DFT results

PBEsol gives In₂GaAlP₄ (#160) (+1.6% biaxial strain in the (0001) plane) an atomic volume of 23 Å³/atom. PET-OMAD-S (machine-learned potential) predicts that Li₃AgSc₄Se₈ (#164) has a GH of 27.91 GPa, a modulus of elasticity (Hill average) of 70.95 GPa, a second-order elastic constant C11 of 105.2 GPa, a second-order elastic constant C12 of 37.00 GPa, a second-order elastic constant C13 of 25.95 GPa and a second-order elastic constant C33 of 82.30 GPa. GAM gives AgZnAlSe₃ (#8) (Cm order with 57% unlike pairs) an electron effective mass of 0.13 m_e. PBEsol predicts that Sr₂TaNO₃ (#71) (at 6 GPa) (remark: doubtful) has an electron effective mass of 0.23 m_e. vdW-DF-C09 predicts that Mg3YLu2Co2Au (Amm2) has an average DOS within approximately ±0.2 eV of the Fermi level of 0.786 states/eV per atom. r2SCAN gives Pd₂GeSi (#4) a formation energy from the elements of -0.3 eV/atom. BEEF-vdW predicts that K₂AlF₆ (#164) (at 15 GPa) has an atomic volume of 12 Å³/atom. PBEsol+DMFT predicts that ReRu₂Sb (#139) has a maximum PM-phase persistent d-shell moment of 0.216 μB, an instantaneous d-shell moment (maximum over sites) of 1.497 μB and a quasi-particle mass in units of the bare band mass of 1.215.